Calculated properties

* Ga₅P₄As [R3m, rhombohedral]: r2SCAN a-axis lattice constant 3.885 Å, unit-cell edge length c 47.58 Å, ρ 4.385 g/cm^3, mean nearest-neighbour (NN) spacing 2.367 Å